DFT results

Compound & Space group & Theory & log10 conduction-band electron density (cm⁻³, HSE06, T = 300 K) \\
\hline
hexagonal TaNb2N3 & P-6m2, #187 & HSE06 with spin-orbit coupling & 19.8 \\